First-principles data

| Compound | Space group | Case | Method | Remark | Result |
|---|---|---|---|---|---|
| NbCo2Ni | P4/mmm | - | DFT (LDA) | - | computed E_gap 0.00 eV |
| Ni2PdSn | P4/mmm | - | DFT-r2SCAN | - | cell volume per atom 13.8 Å3/atom |
| ZrTi2W | P4/mmm | - | HISS | - | electronic DOS in a window of about ±0.2 eV centered on the Fermi energy 1.189 states/eV per atom; average Fermi velocity 3.410 10⁵ m/s |
| Sr2AgAuO4 | C2/m | - | DFT (LDA) | - | lowest optical phonon frequency at Γ (imaginary shown as negative) 61.42 cm-1 |
| MAX-phase V2GaC | - | under biaxial strain of -1.5% in the (0001) plane | SevenNet-0 (machine-learned potential) | - | cell volume per atom 11.9 Å3/atom |
| ordered ZnS0.25Se0.75 | Cm | under biaxial strain of -1% in the (001) plane | GLLB-SC | - | computed E_gap 2.50 eV |
| Hf2ZnC | P6_3/mmc | - | HSEsol | - | computed E_gap 0.00 eV |
| Mo3Ni | Pm-3n | at the lattice parameters of Ta3Ni | HISS | - | total magnetic moment per atom 0.10 μB per atom |
| ordered In0.25Ga0.75Sb | P-4m2 | - | DFT-PBEsol | - | E_f -0.10 eV/atom |
| Sr2CuO4 | I4/mmm | - | optB86b-vdW | - | cell volume per atom 13.1 Å3/atom |
| SrGeF6 | Fm-3m | under biaxial strain of -2.4% in the (111) plane | DFT-PBEsol | without LO-TO splitting | highest phonon wavenumber at q = 0 (without LO–TO splitting) 642 cm-1 |
| CaPdAgSi2 | I-4m2 | - | DFT-r2SCAN | - | phonon resistivity ρph perpendicular to c at T = 300 K 19.21 μΩ·cm; phonon-limited resistivity along the c axis at 300 K 11.14 μΩ·cm; electron-phonon coupling parameter 0.411; electron mean free path λ (300 K) 8.319 nm |
| ordered Cs1.5Rb0.5PdTe2 | C2 | pressure: 4 GPa | DFT-r2SCAN | - | cell length a 8.841 angstrom; length of lattice vector b 10.67 angstrom; lattice parameter c 7.959 angstrom; theoretical density 5.986 g/cc; ⟨dNN⟩ 3.027 angstrom; shortest Pd–neighbor distance in the first coordination shell 2.626 angstrom |
| CmPd2 | Fd-3m | - | DFT-HSE06 | not the ground state | cell volume per atom 19.2 Å3/atom |
| Ba3SnS4 | Pmm2 | - | DFT-PBEsol | - | transverse elastic wave velocity in the polycrystal 2.063 km s⁻¹; θD from elastic constants 220.5 K |
| CaAl2C2 | P-3m1 | pressure: 8 GPa | DFT-r2SCAN | - | computed E_gap 1.13 eV |
| Zr2MnCo6Sn3 | Immm | - | DFT-PBEsol | - | E_f -0.30 eV/atom |
| CuGaGe | F-43m | - | vdW-DF3-opt2 | - | electronic DOS in a window of about ±0.2 eV centered on the Fermi energy 0.347 states/eV per atom; average Fermi velocity 11.04 10⁵ m/s |
| Ac4N2Se3 | C2/m | - | DFT-PBEsol | - | cell volume per atom 27.4 Å3/atom |
| ordered In0.8Ga0.2As0.4Sb0.6 | R3m | - | DFT-PBEsol | - | cell volume per atom 30.8 Å3/atom |
| CdInPTe | R3m | - | PET-OMAD-S (machine-learned potential) | - | cell volume per atom 29.4 Å3/atom |
| Al5N2PAs2 | R3m | pressure: 4 GPa | N12 | - | cell volume per atom 15.7 Å3/atom |
| ordered WS1.5Te0.5 | Imm2 | - | vdW-DF-C09 | - | average electron effective mass 0.41 mₑ |
| ordered Mg0.5Cd0.25Zn0.25Te | P-4m2 | - | PET-OMAD-S (machine-learned potential) | - | second-order elastic constant C44 18.55 GPa; ν_VRH 0.339; polycrystalline P-wave velocity 3.475 km s⁻¹; transverse elastic wave velocity in the polycrystal 1.716 km s⁻¹; θD from elastic constants 180.3 K |